DFT results

Formula & Space group & Case & Functional & Remark & E_form [eV] \\
\hline
ScInTe2 & No. 160 & neutral hydrogen in an interstitial position (H_i), 28-atom cell, from the pure elements & DFT (PBEsol) & - & 0.4 \\
CaAuBi2 & No. 129 & neutral oxygen in an interstitial position (O_i), 32-atom cell, from the pure elements & BEEF-vdW & doubtful: it includes the strain energy of another functional's geometry & -1.9 \\
TaCr3Al2C2 & No. 156 & neutral carbon-site vacancy (VC) (next to 3 Cr and 3 Ta), 32-atom cell, from the pure elements & r²SCAN+rVV10 & - & 1.4 \\
MgCdZn2Te4 & No. 82 & neutral cadmium-site vacancy (VCd), 40-atom cell, from the pure elements & DFT (PBEsol) & doubtful & 2.5 \\
Hg2Zn6S5Se3 & No. 160 & neutral sulfur-site vacancy (VS) (site 2 of 5), 48-atom cell, from the pure elements & optPBE-vdW & doubtful: it includes the strain energy of another functional's geometry & 1.7 \\
TaPd5Al & P4/mmm & neutral Pd vacancy (12-fold site), 28-atom cell, from the pure elements & DFT (PBEsol) & - & 2.3 \\
Li2TaNbO6 & Pmm2 & neutral O vacancy (next to 2 Li and 2 Nb), 40-atom cell, from the pure elements & SevenNet-l3i5 (machine-learned potential) & - & 4.9 \\
Zr2Pd2Ag2InAl & No. 115 & neutral antisite indium on the palladium sublattice (InPd), 32-atom cell, from the pure elements & PET-OMAD-S (machine-learned potential) & - & 1.7 \\
Sr2H3B5O11 & C2 & neutral O vacancy (site 6 of 6), 42-atom cell, from the pure elements & hybrid DFT (HSE06) & - & 6.4 \\
CaZn4Ge3 & No. 123 & neutral oxygen in an interstitial position (O_i), 32-atom cell, from the pure elements & DFT (LDA) & doubtful: it includes the strain energy of another functional's geometry & -1.1 \\
MgZrGe2O7 & C2 & neutral H interstitial, 33-atom cell, from the pure elements & DFT (LDA) & doubtful: it includes the strain energy of another functional's geometry & 2.3 \\
VW3 & No. 225 & neutral antisite tungsten on the vanadium sublattice (W_V), 32-atom cell, W-rich & DFT (PBEsol) & - & -0.1 \\
Zr2MoGe6 & C222 & neutral Mo vacancy, 36-atom cell, from the pure elements & DFT (PBEsol) & - & 2.6 \\
TiVSi4 & No. 12 & neutral titanium-site vacancy (v_Ti), 36-atom cell, from the pure elements & r²SCAN+D3(BJ) & - & 2.4 \\
Ge3Si7 & No. 119 & neutral silicon-site vacancy (VSi) (site 1 of 4), 50-atom cell, Si-rich & DFT (PBEsol) & - & 3.6 \\
CdHg4Zn3Te8 & Cmm2 & neutral Zn vacancy (site 1 of 2), 32-atom cell, from the pure elements & DFT (PBEsol) & doubtful & 1.7 \\
Mo2CoNi & No. 139 & neutral antisite molybdenum on the cobalt sublattice (MoCo), 32-atom cell, from the pure elements & DFT (PBEsol) & - & 0.8 \\
Ga3AsSb2 & No. 25 & neutral lithium in an interstitial position (Li_i), 24-atom cell, from the pure elements & DFT (r2SCAN) & doubtful & 0.0 \\
Mg3RuRh2Sn3 & P-62m & neutral Sn-on-Mg antisite, 27-atom cell, from the pure elements & DFT (PBEsol) & - & 0.1 \\
Mg2Zn4S3Se3 & No. 8 & neutral selenium-site vacancy (VSe) (next to 1 Mg and 3 Zn), 48-atom cell, from the pure elements & rev-vdW-DF2 & doubtful: it includes the strain energy of another functional's geometry & 3.3 \\
MgCdSSe & Cm & neutral Se vacancy (next to 3 Cd and 1 Mg), 36-atom cell, from the pure elements & DFT (r2SCAN) & - & 3.1 \\
Mo2Ru4CuAl & No. 166 & neutral molybdenum-site vacancy (VMo), 32-atom cell, from the pure elements & DFT (PBEsol) & - & 3.1 \\
Ti2Pd2Ni2InAl & P-4m2 & neutral Ti vacancy (8-fold site), 32-atom cell, from the pure elements & PET-OMat-S (machine-learned potential) & - & 1.9 \\
Ga6P4AsSb & No. 6 & neutral antisite phosphorus on the gallium sublattice (PGa) (site 1 of 6), 24-atom cell, from the pure elements & DFT (PBEsol) & doubtful & 2.3 \\
Rh7Co2 & No. 162 & neutral rhodium-site vacancy (VRh) (next to 2 Co and 10 Rh), 27-atom cell, Rh-rich & PET-OMat-S (machine-learned potential) & not the ground state & 1.9 \\
Ca5MgGa2 & No. 69 & neutral magnesium-site vacancy (VMg), 32-atom cell, from the pure elements & MS-B86bl & doubtful: it includes the strain energy of another functional's geometry & 0.4 \\
Ca2RhIn3 & No. 166 & neutral antisite calcium on the rhodium sublattice (CaRh), 24-atom cell, from the pure elements & hybrid DFT (HSE06) & doubtful: it includes the strain energy of another functional's geometry & 1.2 \\
WSTe & - & neutral tungsten-site vacancy (VW) (12-fold site) in a sheet, 36-atom cell, from the pure elements & vdW-DF-cx & doubtful: it includes the strain energy of another functional's geometry & 3.7 \\
LaRh2Cu4 & No. 139 & neutral antisite lanthanum on the rhodium sublattice (LaRh), 28-atom cell, from the pure elements & hybrid DFT (HSE06) & doubtful: it includes the strain energy of another functional's geometry & 0.8 \\
CaSb2O4 & No. 12 & neutral oxygen-site vacancy (VO) (site 4 of 4), 28-atom cell, from the pure elements & r²SCAN+D3(BJ) & - & 4.1 \\
Ca2MgRuO6 & C2/m & neutral Ru vacancy, 40-atom cell, from the pure elements & DFT (PBEsol) & - & 9.7 \\
Rb2LiLuCl6 & No. 225 & neutral lutetium-site vacancy (VLu), 40-atom cell, from the pure elements & hybrid DFT (HSE06) & doubtful: it includes the strain energy of another functional's geometry & 12.6 \\